{"compound": "RbK₃S₂", "space_group": "P-4m2, tetragonal", "method": "AM05", "calculated smallest direct gap [eV]": 2.475}
{"compound": "NbVBr₆", "space_group": "I4/mmm, tetragonal", "method": "LDA+U", "density of states within about 0.4 eV of the Fermi level [states/eV per atom]": 0.626, "largest spin moment on one atom [μB]": 2.538}
{"compound": "InBPAs", "space_group": "Pmm2, orthorhombic", "method": "PBEsol", "density of states within about 0.2 eV of the Fermi level [states/eV per atom]": 0.235}
{"compound": "BaCa₃S₄", "space_group": "P4/mmm, tetragonal", "system": "at 2 GPa", "method": "LDA", "volume [Å³/atom]": 23.6}
{"compound": "BaSrTiSe₄", "space_group": "P2₁/m, monoclinic", "method": "HSE06", "highest zone-centre vibration of the computed cell [cm⁻¹]": 378.5}
{"compound": "CaLiYIn", "space_group": "F-43m, cubic", "system": "on the lattice of CaLiScIn", "method": "MS2", "density of states within about 0.2 eV of the Fermi level [states/eV per atom]": 0.592, "mean Fermi velocity [10⁵ m/s]": 3.849}
{"compound": "Y3PdAg2", "space_group": "P-3m1", "system": "on the lattice of Y3PdZn2", "method": "WC", "density of states within about 0.2 eV of the Fermi level [states/eV per atom]": 0.673}
{"compound": "D019 MoIr₃", "system": "+1.5% biaxial strain in the (0001) plane", "method": "r²SCAN", "remark": "without LO-TO splitting", "highest zone-center phonon frequency [cm-1]": 218}
{"compound": "HfCu₂", "space_group": "P6/mmm, hexagonal", "system": "+0.75% biaxial strain in the (0001) plane", "method": "r²SCAN", "lattice constant a [Å]": 4.256, "lattice constant c [Å]": 2.852, "density [g/cm³]": 11.34, "mean distance to the nearest neighbour [Å]": 2.585, "shortest distance from Cu to its first shell of neighbours [Å]": 2.457, "longest distance from Cu to its first shell of neighbours [Å]": 2.457}
{"compound": "BeZn2S3", "space_group": "Imm2", "method": "r²SCAN", "hole mass (harmonic mean over directions) [m_e]": 0.482}
{"compound": "BaIn₂", "space_group": "Fd-3m, cubic", "method": "PBEsol", "Drude plasma energy (mean over directions) [eV]": 4.983, "resistivity times mean free path, ρλ (mean over directions) [10⁻¹⁶ Ω m²]": 13.74, "Poisson's ratio (Hill average)": 0.231, "longitudinal speed of sound in a polycrystal [km/s]": 3.253, "transverse speed of sound in a polycrystal [km/s]": 1.923, "elastic Debye temperature [K]": 204.7}
{"compound": "CaPtIn₂", "space_group": "Cmcm, orthorhombic", "method": "SG4", "volume [Å³/atom]": 22.2}